## rocksalt YS (Fm-3m, #225)
r²SCAN+rVV10, from the Fermi surface results
average plasma frequency ωp: 6.99 eV